DFT results

- amorphous SiO2 with 4.1 Si-CH3 per nm², C atom (in a molecule with no bond to the surface; bonded to 3 H and C; 3.5 Å above the adsorbate-free surface's top heavy atom; one of 2 alike) of intact adsorbed (3-aminopropyl)triethoxysilane, coverage 0.69 per nm²: PBEsol ΔSCF on r2SCAN+rVV10 geometries (remark: its lab check passed, but had no case like this; one small patch, and a learned potential made the glass) core-level C 1s binding energy (from the vacuum level of the adsorbate-free surface, calibrated to one measured line) 290.10 eV